Calculated properties

formula; space group; system; functional; remark; result
As2Se2S; C2/m, #12; As vacancy (V_{As}), site 4i at 0.11 0 0.42; r2SCAN+rVV10 with HSE06 band edges; further charges may be stable; "0–0 transition energy for hole capture starting from charge state 0 0.79 eV; relaxation energy for hole capture in charge state 0 0.66 eV; ⟨ħω⟩ (h⁺ capture, initial q = 0) 9 meV; lower bound on the HR factor for hole capture at charge 0 77.4; classical barrier height Eb for nonradiative h⁺ capture at q = 0 0.01 eV"
2H-WS2; -; interstitial C atom (C_{i}); DD-RSH-CAM; -; "zero-phonon energy for electron capture at a centre of charge 0 0.82 eV; Franck–Condon shift for electron capture at charge 0 0.49 eV; average phonon energy ⟨ħω⟩ for electron trapping at a defect of charge 0 26 meV; lower limit on the Huang–Rhys factor for electron capture by a center of charge 0 18.6; classical electron capture barrier for charge state 0 0.06 eV"